First-principles data

Task: estimate the r²SCAN result for ordered Cd₀.₅Hg₀.₂₅Zn₀.₂₅Se [Pmm2, No. 25].
Answer: mh* (harmonic average over directions) 0.188 m₀

Task: estimate the PBEsol+SOC result for Ge₂MoSiO₆ [R3, No. 146].
Answer: net magnetic moment μ 0.20 μB per atom

Task: estimate the MACE-MPA-0 (machine-learned potential) result for Ba₃TiS₄O [R3m, No. 160].
Answer: ΔHf -2.06 eV atom⁻¹

Q: What does TASK give for BeZnSe2 [P3m1] (-4.5% uniaxial strain along [0001])?
A: The computed E_gap is 3.94 eV.

Q: What does r²SCAN give for Li2CdGeBr6 [R3] (on the lattice of Li2CdSnBr6) (remark: without LO-TO splitting)?
A: The highest optical phonon frequency at Γ is 214 cm⁻¹.

Q: What does PBEsol give for Pb₅Se₇ [C2/m, No. 12]?
A: The DOS near EF (about ±0.4 eV) is 0.488 states/eV per atom, the arithmetic mean of the Voigt and Reuss shear moduli is 9.29 GPa, the isotropic Young's modulus in the Voigt–Reuss–Hill (VRH) scheme is 25.77 GPa, the polycrystalline Poisson's ratio ν (Hill average) is 0.387, the longitudinal acoustic velocity (polycrystalline average) is 2.530 km/s and the vt (polycrystal) is 1.085 km/s.

Task: estimate the HSE06 result for MgZnCd2STe3 [Pm].
Answer: ΔHf -0.75 eV atom⁻¹

Q: What does r²SCAN give for H2CdO2 [Cm]?
A: The computed smallest direct gap is 2.406 eV.

Q: What does MACE-MPA-0 (machine-learned potential) give for Ba₂TiPbO₆ [Fm3̄m, No. 225]?
A: The longitudinal acoustic velocity (polycrystalline average) is 5.662 km/s, the vt (polycrystal) is 3.197 km/s and the Debye temperature ΘD from the average sound velocity is 432.9 K.

Q: What does PET-OMat-S (machine-learned potential) give for LiAg2NbS4 [P-42m]?
A: The compression modulus is 22 GPa.

Q: What does HSE06 give for MgRhPdZn [F4̄3m, No. 216] (remark: doubtful: it includes the strain energy of another functional's geometry)?
A: The ΔHf is -0.74 eV atom⁻¹.

Task: estimate the HSE06 result for ordered Sn₀.₁₂₅Si₀.₃₇₅Ge₀.₅ [Pm, No. 6].
Answer: computed E_gap 0.86 eV

Task: estimate the HSE06 result for BSiAsN4 [R3].
Answer: computed smallest direct gap 5.746 eV and mh* (harmonic average over directions) 1.268 m₀

Q: What does r²SCAN give for CaCoMnGe₂ [I4̄m2, No. 119] (remark: doubtful)?
A: The a is 4.064 Å, the length of lattice vector c is 10.49 Å, the ρ is 5.734 g/cm3 and the average nearest-neighbor distance is 2.571 Å.

Q: What does PBEsol give for CsCaH₂F [P4/mmm, No. 123]?
A: The V/N is 18.5 A^3/atom.

Q: What does HSE06 give for ordered GaAs₀.₈Sb₀.₂ [I4̄m2, No. 119]?
A: The effective mass of electrons is 0.05 m₀.